ωB97M-V/SMD//B3LYP-D4 run on aqueous GeH(SiH3)(OH)-SiH3 + HF + H3O⁺ reaction (Ge–Si cleavage, SiGe cluster model), 3 extra explicit H2O, [preassociated etchant] = 1 M, direct route, no adduct (remark: this method missed its lab check; the change with temperature is unreliable; ωB97M-V's barriers for Ge and SiGe are far above those from measured etch rates) finished: overall free-energy barrier ΔG‡ (80 °C, largest climb from the reactants or any earlier minimum) = 162.6 kJ mol⁻¹, log10 of the Eyring rate constant per bond (s⁻¹) at 80 °C and 1 M preassociated etchant = -11.2
HSE06 on r2SCAN+rVV10 geometries run on (001) superlattice composed of the perovskites CaTiO3 and CaHfO3, 1 + 1 cation layers per period, relaxed at zero stress, P21 (remark: not checked against measurements) finished: calculated VBM–CBM gap = 4.18 eV
HSE06 on r2SCAN geometries run on amorphous indium-gallium oxide (2:1 In:Ga), O atom (bonded to 4 In; to 4 In and 1 Ga without the defect; 3.65 Å from the defect) at interstitial H (charge +1; as a hydroxyl; nearest metals In at 2.3 Å, In at 2.6 Å, In at 2.7 Å, In at 2.7 Å and Ga at 3.0 Å) (remark: such values missed their lab check; a learned potential made the glass) finished: ¹⁷O quadrupole coupling C_Q (eQV_zz/h) = 1.84 MHz
RPBE//rev-vdW-DF2 run on reaction Ni(iPr-dad)2* → Ni(CH3CH(CH3)NCHCHNC(CH3)CH3)(iPr-dad)* + H* on Ni/Si-terminated NiSi(111) precovered with 3.9 I per nm², 1.54 nm² cell, iPr-dad: 1,4-diisopropyl-1,4-diazabutadiene (remark: any barrier to entering the layer is left out) finished: apparent activation barrier, referenced to the gas-phase reactant = 2.35 eV
DFT-r2SCAN run on monoclinic HfO2 (P21/c), interstitial tungsten atom, total magnetization (μB): 0 for q = +2, 1 for q = +1 (remark: the host also self-traps holes; such values missed their lab check) finished: PL band width W(0 K) for hole capture by the +1 state = 0.39 eV
DFT-HSE06 run on C on Si's site near the interface of nitrided SiO2 on the polar faces of 4H-SiC, 0.7 Å into the 4H-SiC from interface 1, the Si face, (0001), of 4H-SiC against nitrided SiO2, at a site bonded to 3 C + 1 N (remark: one site in one model) finished: total spin magnetisation in charge state +1 = 1 μ_B, length of the shortest bond formed by the C atom, with N, charge state +1 = 1.359 Å, intrinsic atomic orbital charge, C atom, q = +1 = 0.27 e, max. Hirshfeld spin per atom (C, q = +1) = 0.57 μ_B
ωB97X-D3(BJ) run on product complex of the gas-phase protolysis Ru(CH3)Cp(CO)2 + N2H4 → Ru(NH2NH)(CH3)(CO)2 + CpH, singlet spin state finished: entropy change from the isolated reactants at 298 K and 1 bar = -167.1 J/(mol K), overall charge on the first reactant's atoms by Hirshfeld (stockholder) partitioning = 0.00 e
r2SCAN+rVV10//rev-vdW-DF2 run on Ir(211) precovered with 5.5 H/nm² and bearing adsorbed Ir(C2H4)2(acac), 1.82 nm² cell, acac: acetylacetonate (remark: the same calculation in rev-vdW-DF2 missed its lab check on clean surfaces) finished: adsorption energy E_ads (negative = bound) = -2.62 eV